DFT results

With GGA-PBEsol, we obtain for CdMg₂ZnS₃Se (Cm) (biaxially strained by +2.4% in the (001) plane) a computed band gap of 1.83 eV. With GGA-PBE, we obtain for Sc₃Y₂N₅ (R3̄m) (in the unit cell of Sc₃In₂N₅) a computed band gap of 0.00 eV. With GGA-PBEsol, we obtain for K2PtH6 (Fm-3m) a computed band gap of 3.82 eV. Calculations on Pb₂Se₂VO₈Cl (P2₁) with HSE06 hybrid DFT yield a computed band gap of 2.41 eV. Experiment gives Pb2Se2VO8Cl (monoclinic) a band gap of 2.41 eV. With HSEsol, we obtain for Sn₂Zr₂SSe₇ (P3m1) (in the unit cell of Sn₂Pt₂SSe₇) (remark: doubtful: the step to a band edge, which was taken from another method's bands, may not hold here) a computed band gap of 0.48 eV. Calculations on B2 CsBr with HSE06@PBE yield a computed band gap of 5.34 eV. In experiments on CsBr (Pm-3m), the band gap is 7.3 eV. Calculations on TiNF (F-43m) (on the lattice of HfNF) with HSE06 hybrid DFT yield a computed band gap of 2.76 eV. With HSE06 hybrid DFT, we obtain for SiGe₃ (R3m) a computed band gap of 0.98 eV. Calculations on CSiO₄ (P3̄m1) with PBE+U yield a computed band gap of 1.88 eV. Calculations on AgNaO (P4/mmm) (pressure: 2.5 GPa) with PBE+D3(BJ) yield a computed band gap of 0.00 eV. With GGA-PBEsol, we obtain for Lu2AgTl (Fm-3m) (at 1.5 GPa) a computed band gap of 0.00 eV. Calculations on MgScGaO4 (R3m) (+4.5% uniaxial strain along [0001]) with r²SCAN0 yield a computed band gap of 5.59 eV.